Sc3MgRu2 (P4/mmm), (001) top surface, current along [100], single crystal with fully diffuse surfaces by r2SCAN + a Boltzmann size-effect model (remark: not checked against measurements; its bulk resistivity comes from a calculation that missed its lab check) → thin-film resistivity at 295 K (5 nm thick) 17.5 μΩ cm, thin-film resistivity at 295 K (10 nm thick) 15.4 μΩ cm, thin-film resistivity at 295 K (20 nm thick) 14.0 μΩ cm
gaseous MgCp(NCO) by PBE0-D3(BJ) → dipole moment 4.60 D, HOMO energy -7.37 eV, calculated HOMO-LUMO gap 6.59 eV, zero-point energy 255.6 kJ/mol, standard entropy at 298 K 370 J/(mol K), harmonic wavenumber of the strongest infrared band 2358 cm-1